elementary step Ir(CH2CH)* + * → Ir* + CH2CH* on Ir(100) by optB88-vdW//rev-vdW-DF2 (remark: this method puts whole depositions too far uphill) => energy of reaction with all species adsorbed separately -0.15 eV
amorphous In-Ga oxide (In:Ga = 1:1), O atom (bonded to 1 In and 2 Ga; 1.96 Å from the defect) at interstitial H (charge +1; as a hydroxyl; nearest metals In at 2.5 Å, In at 2.6 Å, In at 2.7 Å, Ga at 2.8 Å and Ga at 2.8 Å) by DFT-r2SCAN (remark: not checked against measurements; a learned potential made the glass; includes a lasting rearrangement of the glass; without the cell's charged background, about 0.2 eV higher per unit of positive charge; with the core hole its sign may differ) => initial-state O 1s binding energy relative to the average for oxygen in the defect-free film 0.43 eV, change in the atom's initial-state O 1s binding energy on introducing the defect 0.08 eV
amorphous gallium zinc oxide with an atomic Ga:Zn ratio of 1:5, Zn atom (bonded to 4 O; 2.57 Å from the defect) at interstitial H (charge -1; as a hydroxyl; nearest metals Zn at 2.5 Å, Zn at 2.6 Å, Zn at 2.7 Å, Zn at 2.8 Å and Zn at 2.9 Å) by HSE06 on r2SCAN geometries (remark: such values missed their lab check; a learned potential made the glass; metals trap two of the electrons, and in HSE06 such forms are almost never as stable as charge +1; includes a lasting rearrangement of the glass; the sign means little, as η is near 1) => zinc-67 quadrupolar coupling C_Q -15.1 MHz
HfB2 (P6/mmm), interstitial F, most stable site, F next to 3 Hf and 8 B by DFT-r2SCAN => net Bader charge of fluorine -0.84 e, F Bader volume 6.8 Å³
hydroxylated monoclinic ZrO2(-111), with 4.5 bridging OH per nm², surface Zr atom (bonded to 6 O, and to O of the adsorbate; 1.6 Å below the adsorbate-free surface's top heavy atom) beside intact adsorbed CF3COOH, coverage 0.75 per nm² by PBEsol ΔSCF on r2SCAN+rVV10 geometries (remark: its lab check passed, but had no case like this; its calibration, in a metal, may not carry over; at best metastable, as a reacted form is lower; a bond of the surface opens; less sure for a transition metal in a compound) => Zr 3d5/2 binding energy (referenced to the vacuum level of the adsorbate-free surface, calibrated to one measured line) 185.99 eV
In-Ga-Zn oxide (amorphous, 1:3:6 metal atomic ratio), In atom (bonded to 5 O; 2.68 Å from the defect) at two interstitial H from a split H2 (charge 0; as one H on metal and a hydroxyl; the metals nearest to either H are Zn at 1.7 Å, Zn at 1.8 Å, Ga at 2.3 Å, Zn at 2.5 Å and In at 2.7 Å) by DFT-r2SCAN (remark: such values missed their lab check, which had only other elements; a learned potential made the glass) => ¹¹⁵In C_Q -196 MHz, EFG asymmetry parameter η 0.82
alpha-aluminum(III) oxide, point defect Re_Al, total magnetization (μB): 1 for q = -1, 0 for q = -2 by DFT-r2SCAN (remark: such energies were too low in their lab check) => vertical absorption energy for exciting an electron from the defect at charge -2 to the conduction band 2.01 eV, vertical emission energy for radiative hole capture at charge state -2 5.14 eV
rock salt ZnO with Ge on 4.17% of the cation sites and compensating vacancies on 4.17% of the cation sites, stress-free, one quasi-random Zn44Ge2O48 cell by DFT-PBEsol (remark: the same calculation in r2SCAN+rVV10 missed its lab check) => energy referenced to the wurtzite polymorph 153.8 meV per formula unit
reaction TaH3Cp2(g) + 2/3 Si3H8(g) → TaSi2(s) + 2 CpH(g) + 19/6 H2(g) by optB88-vdW//rev-vdW-DF2 (remark: this method missed its lab check, putting depositions too far uphill) => ΔE_el for the reaction -0.40 eV, Δ_rG at 200 °C, p_i = 1 bar for every gas -2.47 eV, Δ_rG at 300 °C, p_i = 1 bar for every gas -2.88 eV, Δ_rG at 400 °C, p_i = 1 bar for every gas -3.30 eV
Si-O bond rupture in Si(OH)3-OH induced by OH⁻ in aqueous solution, 1 extra explicit H2O, etchant concentration 1 mol/L, stepwise via adduct by DLPNO-CCSD(T)/CBS//B3LYP-D4 plus ωB97M-V/SMD solvation (remark: this method missed its lab check; with so few waters the separated reactants lie too high, so the etchant seems too reactive) => ΔG of the reactant complex vs. separated reactants (25 °C) -28.7 kJ/mol, free energy of TS1 (Si–O formation with H transfer) relative to the isolated reactants at 25 °C 22.6 kJ/mol, Gibbs free energy change for forming the intermediate adduct from the separated reactants at 25 °C -15.5 kJ/mol, free energy of the second transition state (Si–O bond breaking and hydrogen transfer) with respect to the isolated reactants at 25 °C 22.4 kJ/mol, Gibbs free energy of the product complex relative to the separated reactants at 25 °C -27.6 kJ/mol
indium gallium zinc oxide (P2/m), Sn_In-N_O complex, cation-ordered model, In site with 6 nearest-neighbour O averaging 2.19 Å, O site with 1 Ga and 3 In nearest neighbours averaging 2.15 Å, net spin moment 1 μB for charge +3 and 2 μB for charge +2, metastable structure for charge +2 by DD-r2SCAN + one-dimensional multiphonon theory with HSE06 coupling (remark: it has rearranged away from the named sites; one charge is never the lowest (negative U); the pair isn't bound at some charges; one vibration describes it poorly; from an extrapolated curve; near or past the s-wave limit, so it only shows fast capture; such values missed their lab check badly, and real capture can be far faster) => direct non-radiative multiphonon capture cross-section for electrons at room temperature, defect initially in charge state +3 3e-12 cm²
Si(100)-(2×1), with one OH and one H on each dimer, and every OH on the same side of the row, C atom (in C16H41HfN4; bonded to 3 H and C; one of 8 alike) of reacted Hf(NEt2)4 (turned into C16H41HfN4 (with H from the slab, on O)), coverage 0.42 per nm² by PBEsol ΔSCF on r2SCAN+rVV10 geometries (remark: not checked against measurements; the surface is metastable, as it has a lower form; other products may be lower) => core-level C 1s binding-energy shift (relative to C bonded to 3 H and C in gaseous Hf(NEt2)4) -0.40 eV